At the HSE06 level, monoclinic Cu2Fe2O13Sr2Y4 [No. 15] shows a sizes of the largest moments within atomic spheres (Fe) of 3.75 μB, a sizes of the largest moments within atomic spheres (Cu) of 0.69 μB and a sizes of the largest moments within atomic spheres (O) of 0.21 μB.
According to r2SCAN, trigonal S9Sc4Zr2 [No. 165] has a calculated band gap of 0.0 eV.
According to r2SCAN, orthorhombic BBeW2 [No. 38] has an absorption of a small sphere in water (400 to 700 nm) of 14 μm²/μm³ and an absorption of a small sphere in water (700 to 1350 nm) of 5.2 μm²/μm³.
At the HSE06 level, NiCoMnF6 [P42nm] shows a sizes of the largest moments within atomic spheres (Mn) of 4.25 μB, a sizes of the largest moments within atomic spheres (Co) of 2.65 μB and a sizes of the largest moments within atomic spheres (Ni) of 1.76 μB.